Calculated properties

## reaction of the HF2⁻ anion with Ti(OH)F2–OTi(OH)3 (model compound for TiO2) that cleaves the Ti–O linkage in water, 3 additional explicit H₂O, etchant at 1 mol L⁻¹, path starting with binding of the new group at the metal center
LC-ωPBE-D3(BJ)/SMD//B3LYP-D4 results
remark: this method missed its lab check; the metal has fewer neighbors than in many solids, so may react far more easily than its film; the metal may hold too few waters; ωB97M-V's barriers on metals are below measured ones; forms with a further bridge, which can be much lower, were left out
Gibbs free energy barrier at 25 °C (largest rise from the reactants or any preceding minimum): 59.6 kJ mol⁻¹
log10 of the pseudo-first-order Eyring rate constant per bond in s⁻¹ at 25 °C and 1 mol/L etchant: 2.4

## Si-C bond breaking by aqueous F⁻/NH4⁺ etchant in the Si(OSiH3)2(OH)-CH3 cluster model of low-k carbon-doped oxide, 3 additional explicit water molecules, 1 M preassociated etchant, alternative associative pathway, not the lowest path found
r2SCAN-D4/SMD//B3LYP-D4 results
remark: this method missed its lab check
Gibbs free energy barrier at 25 °C (largest rise from the reactants or any preceding minimum): 161.9 kJ mol⁻¹

## In-Sb bond-breaking step in wet etching of InSb (modeled by the In(OH)2(H2O)-SbH2 cluster) by liquid water, 3 further explicit waters, in pure water, an alternative to the lowest path found, hydrolysis
r2SCAN-D4/SMD//B3LYP-D4 results
remark: this method missed its lab check; rough, as a constrained structure stands in for a saddle; the metal has fewer neighbors than in many solids, so may react far more easily than its film; the metal may hold too few waters; ωB97M-V's barriers on metals are below measured ones
Gibbs free energy barrier at 25 °C (largest rise from the reactants or any preceding minimum): 123.4 kJ mol⁻¹

## aqueous cleavage of the Si-Si bond of SiF3-SiH2PH2 (a cluster model of phosphorus-doped silicon) by F⁻, 1 M etchant, 3 more waters treated explicitly, associative channel, distinct from the lowest-lying path found
ωB97M-V/C-PCM//B3LYP-D4 results
remark: this method missed its lab check; rough, as a constrained structure stands in for a saddle
Gibbs free energy barrier at 25 °C (largest rise from the reactants or any preceding minimum): 68.4 kJ mol⁻¹

## aqueous Hf-O scission with H3PO4 as the etching species (Hf(OH)F2-OHf(OH)3 cluster for HfO2), 3 further explicit waters, etchant at 1 mol/L, a second alternative to the lowest path found, a path on which the metal first binds the new group
ωB97M-V/SMD//B3LYP-D4 results
remark: this method missed its lab check; rough, as a constrained structure stands in for a saddle; the metal has fewer neighbors than in many solids, so may react far more easily than its film; the metal may hold too few waters; ωB97M-V's barriers on metals are below measured ones; forms with a further bridge, which can be much lower, were left out
Gibbs free energy barrier at 25 °C (largest rise from the reactants or any preceding minimum): 56.5 kJ mol⁻¹

## aqueous-phase hydrolysis of the Si-O linkage by H3O⁺ in the Si(OH)F2-OSiH3 cluster representing SiO2, microsolvated by 2 extra waters, 1 mol/L etchant, associative route
LC-ωPBE-D3(BJ)/SMD//B3LYP-D4 results
remark: this method missed its lab check; probably too high, as the hydronium must stay beside the bond
Gibbs free energy barrier at 25 °C (largest rise from the reactants or any preceding minimum): 75.2 kJ mol⁻¹
log10 of the pseudo-first-order Eyring rate constant per bond in s⁻¹ at 25 °C and 1 mol/L etchant: -0.4

## the aqueous cleavage of the Si-O bond of SiF3-OSi(OH)3 (a cluster model of SiO2) by OH⁻, 2 further explicit waters, etchant at 1 mol/L, associative path
DLPNO-CCSD(T)/CBS//B3LYP-D4 plus ωB97M-V/SMD solvation results
remark: this method missed its lab check
Gibbs free energy barrier at 25 °C (largest rise from the reactants or any preceding minimum): 86.6 kJ mol⁻¹
log10 of the pseudo-first-order Eyring rate constant per bond in s⁻¹ at 25 °C and 1 mol/L etchant: -2.4

## reaction of the NH2O⁻ anion with GeH(SiH3)2–SiH3 (model compound for SiGe) that cleaves the Ge–Si linkage in water, extra explicit waters: 3, etchant: 1 M, mechanism: direct (no adduct), path: alternative to the lowest found
ωB97M-V/C-PCM//B3LYP-D4 results
remark: this method missed its lab check; ωB97M-V's barriers for Ge and SiGe are far above those from measured etch rates
Gibbs free energy barrier at 25 °C (largest rise from the reactants or any preceding minimum): 139.4 kJ mol⁻¹

## cleavage of the Si–N bond of the silicon nitride cluster model Si(NH2)3-NH2 by H3PO4 in aqueous solution, etchant 1 mol dm⁻³, 1 additional explicit solvent water, associative mechanism
DLPNO-CCSD(T)/CBS//B3LYP-D4 plus ωB97M-V/SMD solvation results
remark: this method missed its lab check; ωB97M-V's Si-N barriers are far below those from measured etch rates
Gibbs free energy barrier at 25 °C (largest rise from the reactants or any preceding minimum): 41.1 kJ mol⁻¹
log10 of the pseudo-first-order Eyring rate constant per bond in s⁻¹ at 25 °C and 1 mol/L etchant: 5.6

## Si–N bond cleavage by aqueous H2PO4⁻ in the silicon nitride cluster model SiH(OH)2-NHSiH3, microsolvated by 3 extra waters, 1 mol/L etchant, associative route
r2SCAN-D4/SMD//B3LYP-D4 results
remark: this method missed its lab check; ωB97M-V's Si-N barriers are far below those from measured etch rates
Gibbs free energy barrier at 25 °C (largest rise from the reactants or any preceding minimum): 56.4 kJ mol⁻¹
log10 of the pseudo-first-order Eyring rate constant per bond in s⁻¹ at 25 °C and 1 mol/L etchant: 2.9

## the aqueous cleavage of the Si-O bond of Si(CH3)(OH)2-OSiH3 (a cluster model of a low-k organosilicate) by H3PO4, 4 further explicit waters, etchant at 1 mol/L, an alternative to the lowest path found, associative path
PBE0-D3(BJ)/SMD//B3LYP-D4 results
remark: this method missed its lab check
Gibbs free energy barrier at 25 °C (largest rise from the reactants or any preceding minimum): 77.8 kJ mol⁻¹

## the aqueous cleavage of the Si-N bond of SiF3-NHSiF3 (a cluster model of silicon nitride) by water (helped by H3PO4), 3 further explicit waters, etchant at 1 mol/L, an alternative to the lowest path found, associative path
LC-ωPBE-D3(BJ)/SMD//B3LYP-D4 results
remark: this method missed its lab check; rough, as a constrained structure stands in for a saddle; ωB97M-V's Si-N barriers are far below those from measured etch rates
Gibbs free energy barrier at 25 °C (largest rise from the reactants or any preceding minimum): 33.1 kJ mol⁻¹